DFT results

OH-covered a-SiO$_{2}$ with 4.1 OH sites per nm², reaction O-H* + SiH3Cl → O-SiH3* + HCl (first ligand exchange), 1.45 nm² supercell
functional: transition-state theory on r²SCAN+rVV10
remark: this method missed its lab check on barriers; one patch of a glass that a learned potential made
decadic logarithm of the rate of passage over the barrier (s⁻¹ per empty site) starting from gas at 1 Torr and 100 °C: -5.6
decadic logarithm of the rate of passage over the barrier (s⁻¹ per empty site) starting from gas at 1 Torr and 200 °C: -4.2
decadic logarithm of the rate of passage over the barrier (s⁻¹ per empty site) starting from gas at 1 Torr and 300 °C: -3.3
decadic logarithm of the rate of passage over the barrier (s⁻¹ per empty site) starting from gas at 1 Torr and 400 °C: -2.6
log10(k$_{f}$/s⁻¹) at 100 °C starting from the adsorbed pre-reaction complex: -2.0
log10(k$_{f}$/s⁻¹) at 200 °C starting from the adsorbed pre-reaction complex: 0.8

Si(110), with one F on each top Si atom, etch step (*Si)(*SiF)SiF2 + HCl(g) → (*Si)SiClF2 + *SiHF (HCl breaking the Si-Si chain bond; once the site has reacted with 1 F2), 1.25 nm² cell
functional: transition-state theory on rev-vdW-DF2//r²SCAN+rVV10
remark: r2SCAN+rVV10 missed its lab check on barriers
log base 10 of the number of barrier crossings per second per open site from the gas at 25 °C and 1 Torr: -19.7
log base 10 of the number of barrier crossings per second per open site from the gas at 250 °C and 1 Torr: -10.2
log base 10 of the number of barrier crossings per second per open site from the gas at 600 °C and 1 Torr: -5.0
log₁₀[k(25 °C)/s⁻¹] for reaction from the adsorbed complex: -13.9
log₁₀[k(250 °C)/s⁻¹] for reaction from the adsorbed complex: -3.0